When CsCuBr2Cl [I4/mmm] is calculated with r²SCAN+rVV10, the heat of formation is -1.24 eV per atom. When La2NiRu2 [Immm] is calculated with r2SCAN meta-GGA, the Ni quadrupolar coupling constant C_Q (absolute value) is 12.8 MHz, the Ni NQR frequency ν_NQR (highest line) is 7.00 MHz, the Ru-site V_zz is -7.93 ×10²¹ V/m², the ruthenium electric field gradient (EFG) asymmetry parameter is 0.77, the Ru quadrupolar coupling constant C_Q (absolute value) is 88.3 MHz and the Ru NQR frequency ν_NQR (highest line) is 24.2 MHz. We ran r²SCAN+rVV10 on Na2In2SnSe6 [C2/m] and found that its minimum Sn–Se interatomic distance is 2.68 Å, its minimum In–Se interatomic distance is 2.74 Å and its minimum Na–Se interatomic distance is 2.97 Å. When Li7N2Cl [R-3m] is calculated with r2SCAN meta-GGA, the computed energy band gap is 1.95 eV.